Crystal & Case & Theory & Remark & Energy of the transition state relative to the neutral site alone and H2O in the gas [eV] \\
\hline
an O vacancy near the interface of orthorhombic HfO2(100) on amorphous SiO2 & 5.0 Å into the amorphous SiO2 from interface 1, total charge 0, reaction: Si-Si + H2O → Si-OH + H-Si & r²SCAN & one path at one site in one model; may include a change elsewhere in the stack; not checked against measurements & 0.92 \\
an O vacancy near the interface of amorphous Al2O3 on amorphous SiO2 & 0.9 Å into the amorphous SiO2 from interface 1, total charge 0, reaction: Si-Si + H2O → Si-OH + H-Si & HISS & one path at one site in one model; an end point may not be fully relaxed; more than one step, with one saddle converged; not checked against measurements & 1.99 \\